According to r²SCAN+rVV10, NbMo$_2$Ru$_9$ (P$\bar{3}$m1, no. 164) has a mean density of states in a window of roughly ±0.4 eV centred on E$_F$ of 0.946 states/eV per atom and a ΔH$_{mix}$ relative to NbRu$_3$ (Pm$\bar{3}$m) and MoRu$_3$ (Pm$\bar{3}$m) of -3.325 meV atom⁻¹.

According to HSE03, Ca6MgCd3In2 (I4mm) has a mean density of states in a window of roughly ±0.4 eV centred on E$_F$ of 0.517 states/eV per atom.

At the PBEsol level, MgNi$_2$P$_2$ (Fmmm, no. 69) shows a mean density of states in a window of roughly ±0.4 eV centred on E$_F$ of 0.420 states/eV per atom.

According to r²SCAN+rVV10, Sc$_4$TiVNi$_6$ (C2/m, no. 12) has a mean density of states in a window of roughly ±0.4 eV centred on E$_F$ of 0.736 states/eV per atom.

According to r2SCAN, Sn11C (P3m1) has a mean density of states in a window of roughly ±0.4 eV centred on E$_F$ of 0.192 states/eV per atom.

At the r²SCAN-L level, TiV2SiC4 (Pmm2) shows a mean density of states in a window of roughly ±0.4 eV centred on E$_F$ of 0.480 states/eV per atom and a ΔH$_{mix}$ relative to TiSi$_3$C$_4$ (Pmm2) and TiV$_3$C$_4$ (Pmm2) of 76.86 meV atom⁻¹.

According to HSE12s, In$_5$AlN$_3$P$_3$ (P3m1, no. 156) (+3.6% shear strain between [0001] and [1-100]) has a mean density of states in a window of roughly ±0.4 eV centred on E$_F$ of 0.038 states/eV per atom, a strain energy of 2.790 meV atom⁻¹ and a shear stress τ of 1.296 GPa.

According to LDA, Ta$_3$NbCr$_8$ (P$\bar{4}$m2, no. 115) has a mean density of states in a window of roughly ±0.4 eV centred on E$_F$ of 1.112 states/eV per atom.

At the HSE06 level, PbSi$_2$Ge$_3$ (P3m1, no. 156) shows a mean density of states in a window of roughly ±0.4 eV centred on E$_F$ of 0.129 states/eV per atom, an arithmetic mean of the Voigt and Reuss shear moduli of 40.03 GPa, a VRH Young's modulus of 99.75 GPa, a C$_{11}$ of 120.2 GPa, a C$_{12}$ of 41.91 GPa and a C$_{13}$ of 29.66 GPa.

According to HSEsol, Pb$_3$Sn$_2$HgTe$_6$ (C2/m, no. 12) has a mean density of states in a window of roughly ±0.4 eV centred on E$_F$ of 0.176 states/eV per atom.

According to LDA, Sc$_2$CuAg$_2$ (I4/mmm, no. 139) has a mean density of states in a window of roughly ±0.4 eV centred on E$_F$ of 0.722 states/eV per atom.

At the HSE06 level, Ag$_2$CuAl (P4/mmm, no. 123) shows a mean density of states in a window of roughly ±0.4 eV centred on E$_F$ of 0.255 states/eV per atom and a highest phonon frequency at q = 0 for the cell used in the calculation of 250.0 cm-1.

At the PBEsol level, VRuAu$_2$ (P4/mmm, no. 123) shows a mean density of states in a window of roughly ±0.4 eV centred on E$_F$ of 0.770 states/eV per atom, a degree of spin polarisation around E$_F$ of 64.59 %, a highest phonon frequency at q = 0 for the cell used in the calculation of 233.1 cm-1 and a maximum local spin moment of 1.413 Bohr magnetons.

According to AM05, Sr$_2$CaNi$_3$Si$_6$ (C2/m, no. 12) has a mean density of states in a window of roughly ±0.4 eV centred on E$_F$ of 0.366 states/eV per atom.

According to r2SCAN, W$_5$Mo (Cmmm, no. 65) has a mean density of states in a window of roughly ±0.4 eV centred on E$_F$ of 0.456 states/eV per atom.

At the HSE06 level, La$_4$PdPtSi$_6$ (C2, no. 5) shows a mean density of states in a window of roughly ±0.4 eV centred on E$_F$ of 0.350 states/eV per atom, an arithmetic mean of the Voigt and Reuss shear moduli of 58.19 GPa, a VRH Young's modulus of 146.4 GPa, a highest phonon frequency at q = 0 for the cell used in the calculation of 402.1 cm-1, a ΔH$_{mix}$ relative to La$_2$PdSi$_3$ (Imm2) and La$_2$PtSi$_3$ (Imm2) of -0.806 meV atom⁻¹ and a Poisson's ratio (Hill) of 0.258.